low-density a-InGaZnO4 model with ρ = 5.53 g·cm⁻³, O atom (bonded to 1 In, 1 Ga and 2 Zn; 2.95 Å from the defect) at interstitial H (charge -1; as a hydroxyl; nearest metals Zn at 2.5 Å, Ga at 2.6 Å, In at 2.7 Å, Zn at 2.8 Å and Ga at 3.0 Å) by LAK on r2SCAN geometries (remark: such values missed their lab check; a learned potential made the glass; the structure isn't a minimum in HSE06; metals trap two of the electrons, and in HSE06 such forms are almost never as stable as charge +1; includes a lasting rearrangement of the glass) -> ¹⁷O quadrupole coupling constant (C_Q) 2.07 MHz
amorphous In-Ga-Zn-O (In:Ga:Zn = 2:2:1), O atom (bonded to 2 In, 1 Ga and 1 Zn; to 1 In, 1 Ga and 1 Zn without the defect; 3.30 Å from the defect) at interstitial H (charge -1; as H on metal; nearest metals Zn at 1.6 Å, In at 2.1 Å, Ga at 2.7 Å, In at 2.8 Å and In at 3.3 Å) by HSE06 on r2SCAN geometries (remark: such values missed their lab check; a learned potential made the glass; usually not the lowest form at this charge; includes a lasting rearrangement of the glass) -> ¹⁷O quadrupole coupling constant (C_Q) 0.89 MHz
amorphous In-Ga-Zn-O (In:Ga:Zn = 5:1:3), O atom (bonded to 3 In and 1 Zn; 2.75 Å from the defect) (the higher in coupling of 2 such) at an O vacancy holding one H (charge -1; as H on metal; the missing O was bonded to 2 In, 1 Ga and 1 Zn; nearest metals In at 1.8 Å, In at 1.9 Å, In at 2.7 Å, In at 3.3 Å and Ga at 3.6 Å) by DFT (r2SCAN) (remark: such values missed their lab check; a learned potential made the glass; it may ionize in a larger cell; metals trap two of the electrons, and in HSE06 such forms are almost never as stable as charge +1) -> ¹⁷O quadrupole coupling constant (C_Q) 1.66 MHz, asymmetry parameter η of the electric field gradient tensor 0.40
amorphous In-Ga-Zn-O (In:Ga:Zn = 10:1:1), O atom (bonded to 2 In and 1 Zn; to 3 In and 1 Zn without the defect; 2.72 Å from the defect) at an O vacancy (charge +2; the missing O was bonded to 3 In; nearest metals In at 2.4 Å, In at 2.6 Å, In at 2.9 Å, In at 2.9 Å and Zn at 3.2 Å) by LAK on r2SCAN geometries (remark: such values missed their lab check; a learned potential made the glass) -> ¹⁷O quadrupole coupling constant (C_Q) 4.69 MHz
amorphous In-Ga-Zn-O (In:Ga:Zn = 1:1:4), O atom (bonded to 1 In, 1 Ga and 2 Zn; 3.66 Å from the defect) at interstitial H (charge -1; as a hydroxyl; nearest metals Ga at 2.5 Å, Zn at 2.7 Å, In at 2.8 Å, Ga at 3.4 Å and Zn at 3.6 Å) by HSE06 on r2SCAN geometries (remark: such values missed their lab check; a learned potential made the glass; metals trap two of the electrons, and in HSE06 such forms are almost never as stable as charge +1; includes a lasting rearrangement of the glass) -> ¹⁷O quadrupole coupling constant (C_Q) -2.63 MHz
amorphous In-Ga-Zn oxide (In:Ga:Zn = 2:1:2), O atom (bonded to 1 In, 1 Ga and 2 Zn; 3.11 Å from the defect) at an O vacancy holding one H (charge -1; as H on metal; the missing O was bonded to 2 In and 2 Zn; nearest metals Zn at 2.0 Å, In at 2.1 Å, In at 2.3 Å, Zn at 2.4 Å and Ga at 2.7 Å) by DFT (r2SCAN) (remark: such values missed their lab check; a learned potential made the glass; it may ionize in a larger cell; metals trap two of the electrons, and in HSE06 such forms are almost never as stable as charge +1) -> ¹⁷O quadrupole coupling constant (C_Q) 1.92 MHz, asymmetry parameter η of the electric field gradient tensor 0.39
amorphous In-Ga-Zn-O (In:Ga:Zn = 2:1:1), O atom (bonded to 2 In and 1 Ga; 3.53 Å from the defect) at interstitial H (charge -1; as a hydroxyl; nearest metals Ga at 2.4 Å, Zn at 2.5 Å, In at 2.6 Å, Zn at 2.7 Å and Ga at 3.1 Å) by HSE06 on r2SCAN geometries (remark: such values missed their lab check; a learned potential made the glass; metals trap two of the electrons, and in HSE06 such forms are almost never as stable as charge +1; includes a lasting rearrangement of the glass) -> ¹⁷O quadrupole coupling constant (C_Q) 5.27 MHz
amorphous ternary oxide containing indium and zinc in a mole ratio of 1 to 1, O atom (bonded to 3 In and 1 Zn; 3.07 Å from the defect) at interstitial H (charge -1; as H on metal; nearest metals In at 1.7 Å, In at 1.9 Å, In at 2.7 Å, In at 2.8 Å and In at 3.4 Å) by LAK on r2SCAN geometries (remark: such values missed their lab check; a learned potential made the glass; usually not the lowest form at this charge; the sign means little, as η is near 1) -> ¹⁷O quadrupole coupling constant (C_Q) 2.90 MHz
amorphous In-Ga-Zn oxide (In:Ga:Zn = 4:2:3), O atom (bonded to 3 In and 1 Zn at 1.95 to 2.25 Å), defect-free, quenched sample 5 by r2SCAN with semicore states (remark: such values missed their lab check; a learned potential made the glass; the sign means little, as η is near 1) -> ¹⁷O quadrupole coupling constant (C_Q) -1.44 MHz
amorphous ternary oxide containing indium and zinc in a mole ratio of 5 to 1, O atom (bonded to 3 In and 1 Zn; 2.37 Å from the defect) at interstitial H (charge +1; as a hydroxyl; nearest metals In at 2.4 Å, In at 2.5 Å, In at 2.6 Å, In at 2.8 Å and In at 3.3 Å) by HSE06 on r2SCAN geometries (remark: such values missed their lab check; a learned potential made the glass) -> ¹⁷O quadrupole coupling constant (C_Q) -2.98 MHz
amorphous ternary oxide containing indium and zinc in a mole ratio of 1 to 3, O atom (bonded to 3 Zn; to 4 Zn without the defect; 1.49 Å from the defect) at interstitial H (charge -1; as a hydroxyl; nearest metals Zn at 2.3 Å, Zn at 2.3 Å, Zn at 2.4 Å, Zn at 2.5 Å and Zn at 2.7 Å) by HSE06 on r2SCAN geometries (remark: such values missed their lab check; a learned potential made the glass; it may ionize in a larger cell; metals trap two of the electrons, and in HSE06 such forms are almost never as stable as charge +1; includes a lasting rearrangement of the glass) -> ¹⁷O quadrupole coupling constant (C_Q) 3.39 MHz
amorphous Ga-Zn oxide (Ga:Zn = 1:5), O atom (bonded to 4 Zn at 1.90 to 2.02 Å), defect-free, quenched sample 1 by LAK on r2SCAN geometries (remark: such values missed their lab check; a learned potential made the glass) -> ¹⁷O quadrupole coupling constant (C_Q) 1.51 MHz
amorphous In-Ga oxide (In:Ga = 2:1), O atom (bonded to 4 In; 3.77 Å from the defect) at an O vacancy (charge +2; the missing O was bonded to 2 In and 1 Ga; nearest metals Ga at 1.8 Å, In at 2.5 Å, In at 2.6 Å, In at 2.9 Å and In at 3.4 Å) by DFT (r2SCAN) (remark: such values missed their lab check; a learned potential made the glass; includes a lasting rearrangement of the glass) -> ¹⁷O quadrupole coupling constant (C_Q) 3.04 MHz, asymmetry parameter η of the electric field gradient tensor 0.51
amorphous In-Ga-Zn-O (In:Ga:Zn = 3:1:2), O atom (bonded to 3 In at 2.08 to 2.10 Å), defect-free, quenched sample 4 by DFT (r2SCAN) (remark: such values missed their lab check; a learned potential made the glass) -> ¹⁷O quadrupole coupling constant (C_Q) 5.01 MHz, asymmetry parameter η of the electric field gradient tensor 0.54
amorphous In-Ga-Zn-O (In:Ga:Zn = 3:1:1), O atom (bonded to 3 In and 1 Ga at 1.99 to 2.28 Å), defect-free, quenched sample 2 by LAK on r2SCAN geometries (remark: such values missed their lab check; a learned potential made the glass) -> ¹⁷O quadrupole coupling constant (C_Q) 1.87 MHz
amorphous In-Ga-Zn-O (In:Ga:Zn = 5:1:6), O atom (bonded to 3 In and 1 Zn; 3.46 Å from the defect) at an O vacancy holding two H (charge +2; as one H on metal and a hydroxyl; the missing O was bonded to 1 In, 1 Ga and 1 Zn; nearest metals Zn at 1.7 Å, Ga at 2.0 Å, In at 2.8 Å, Zn at 3.3 Å and Zn at 3.3 Å) by LAK on r2SCAN geometries (remark: such values missed their lab check; a learned potential made the glass; the sign means little, as η is near 1) -> ¹⁷O quadrupole coupling constant (C_Q) 1.82 MHz